Computed values

Calculations on B19 WIr [#51] with LAK yield an electronic DOS in a window of about ±0.4 eV centered on the Fermi energy of 0.599 states/eV per atom. With LDA, we obtain for intermetallic Co2AgAl [#123] an electronic DOS in a window of about ±0.4 eV centered on the Fermi energy of 1.171 states/eV per atom, a spin polarization near the Fermi level of -65.55 %, a largest atomic spin magnetic moment of 0.985 Bohr magnetons, a magneto-crystalline anisotropy energy per atom (positive values indicate an easy axis) of -0.114 meV per atom, a magnetocrystalline anisotropy energy density (positive for an easy axis) of -1.499 MJ/m³ and an orbital magnetic moment of the most magnetic element of 0.066 Bohr magnetons. Calculations on intermetallic AgAuAl2 [#6] (superlattice, 3/3 stacking) with LDA yield an electronic DOS in a window of about ±0.4 eV centered on the Fermi energy of 0.226 states/eV per atom. With PBEsol, we obtain for TaTeS3 [#40] an electronic DOS in a window of about ±0.4 eV centered on the Fermi energy of 0.307 states/eV per atom.